Within r²SCAN, Mn2AsTe [P-6m2] is found to have a shear modulus of 22 GPa and a Young's modulus of 59 GPa.

Within r²SCAN, Cu2HgLi2S8SiSnZn [P2] is found to have a shear modulus of 24 GPa and a Young's modulus of 63 GPa.

the calcium yttrium oxide Ca6Y2O9 [P-3m1] was studied in r²SCAN, where its shear modulus equals 70 GPa and its Young's modulus equals 177 GPa.

Within r²SCAN, the Ni-Ru-Al compound Ni3Ru2Al6 [Immm] is found to have a shear modulus of 107 GPa and a Young's modulus of 265 GPa.

Within r2SCAN+U+rVV10, Cu2O12Si4Ti [C2/m] is found to have a shear modulus of 28 GPa and a Young's modulus of 73 GPa.

B3HfO16SiTa3 [P-4m2] was studied in r²SCAN, where its shear modulus equals 150 GPa and its Young's modulus equals 384 GPa.

the Cu-Ga-Al compound CuGaAl [F-43m] was studied in r²SCAN, where its shear modulus equals 52 GPa and its Young's modulus equals 134 GPa.

Ba3Cl2In2O5 [I4/mmm] was studied in r2SCAN+rVV10, where its shear modulus equals 38 GPa and its Young's modulus equals 98 GPa.

Sc4Ta2B6N3 [P-3m1] was studied in r²SCAN, where its shear modulus equals 193 GPa and its Young's modulus equals 456 GPa.

Within r2SCAN+rVV10, Li4Cd3Ga [P-4m2] is found to have a shear modulus of 24 GPa and a Young's modulus of 61 GPa.

Within r2SCAN+rVV10, the Cd-Al compound CdAl [P-3m1] is found to have a shear modulus of 25 GPa and a Young's modulus of 67 GPa.

Within r²SCAN, pyrochlore dysprosium stannate is found to have a shear modulus of 104 GPa and a Young's modulus of 264 GPa.